Calculated properties

- tetragonal Pb2ZrSnO6 in No. 99, biaxially strained by +1% in the (110) plane, cell otherwise fixed: GGA-PBEsol mean electron mass 0.41 electron masses
- cubic NaScHfTiO6 in No. 216: MACE-MPA-0 (machine-learned potential) lowest optical phonon at the zone centre (negative if imaginary) -330.4 cm⁻¹
- Cu3TaAs2I2 in Cm: PET-OMat-S (machine-learned potential) shear modulus (Hill average) 12.84 GPa, Young's modulus (Hill average) 32.71 GPa, highest zone-centre vibration of the computed cell 284.4 cm⁻¹, energy relative to the Cmm2 order 53.03 meV/atom, Poisson's ratio (Hill average) 0.274, longitudinal speed of sound in a polycrystal 2.550 km/s
- monoclinic Zn2Mn3O8 in No. 12: GGA-PBEsol net moment 0.7 μB per atom
- Cd5Ga3 in Pmmm, +1% biaxial strain in the (010) plane: PET-MAD-S 1.6 (machine-learned potential) volume 21 Å³ per atom
- 1T-TiTe2 in No. 164: PBE+D3(BJ) (remark: doubtful) resistivity times mean free path, ρλ (along c) 47.81 10⁻¹⁶ Ω m²
- rhombohedral In3GaS6 in No. 146, under uniaxial strain of -0.75% in the [11-20] direction: PET-OMAD-S+D3(BJ) (machine-learned potential) volume 20 Å³ per atom
- rhombohedral InGa2AlO6 in No. 146: GGA-PBE mean electron mass 0.23 electron masses